r2SCAN-D4//ωB97X-D3(BJ) gives the gas-phase dissociative ionization e⁻ + HfCp2F → HfCp2⁺ + F + 2 e⁻ (remark: not checked against measurements) an E_th (thermochemical, 0 K) of 12.23 eV. CCSD(T)//ωB97X-D3(BJ) predicts that the gas-phase dissociative electron attachment e⁻ + TiCl3I → TiCl2I⁻ + Cl (remark: not checked against measurements; a large triples correction) has an E_th (thermochemical, 0 K) of 1.83 eV. B2GP-PLYP-D3(BJ)//ωB97X-D3(BJ) gives the gas-phase dissociative ionization e⁻ + Mo(PhEt)(CO)2 → Mo(CO)2 + PhEt⁺ + 2 e⁻ (PhEt: ethylbenzene) (remark: not checked against measurements; a ground state's spin is unsure) an E_th (thermochemical, 0 K) of 12.09 eV. r2SCAN-D4//ωB97X-D3(BJ) predicts that the electron-induced dipolar dissociation of gaseous SeHF into H⁻ and SeF⁺ (remark: not checked against measurements) has an E_th (thermochemical, 0 K) of 12.08 eV.